Computed values

We ran BEEF-vdW on a neutral Al_i center in AlAu4Mg2Sr in R-3m (32-atom simulation cell, with respect to the elemental phases) (remark: doubtful: it includes the strain energy of another functional's geometry) and found that its defect formation energy is 0.8 eV.
We ran PBEsol on Mg2HgBe3Te6 in Cm and found that its directional harmonic mean hole mass ⟨1/mh*⟩⁻¹ is 0.417 m₀.